{"compound": "GeSi11", "space_group": "P3m1", "method": "HISS", "computed minimum direct energy gap [eV]": 1.910}